With TASK, we obtain for a Ge dangling bond (backed by two O and one Ge) with P in place of the Ge near the interface of GeO2 on Ge(001) (model 2) (1.2 Å into the amorphous GeO2 from interface 1) (remark: one site in one model; a metastable level in HSE06; the defect moves or rebonds away from this site; its depth differs with its charge; the same calculation in HSE06 missed its lab check) an ε(+2/+1) − E_VBM, Ge of 0.17 eV.